| compound | space group | theory | refractive index for 589 nm light polarised at an angle of 45° to the a-axis | principal index of refraction at λ = 589 nm with vibration direction 36° from c | index of refraction at 38° to the b-axis for a wavelength of 589 nm |
|---|---|---|---|---|---|
| C₁₁H₈Br₃O₇Re | P1̄ | r2SCAN+rVV10 shifted to the HSE06 gap | 1.79 | 2.23 | 2.47 |